* Ti at the (221)[1-10] Σ9 STGB of bcc W, substituting for W, 1.11 solute atoms per nm²: r2SCAN nearest-neighbor Ti-W distance (shortest) 2.74 angstrom, Bader-analysis charge state of the titanium solute (negative = electrons gained) 1.35 e, additional expansion perpendicular to the boundary plane vs. the clean boundary 0.00 angstrom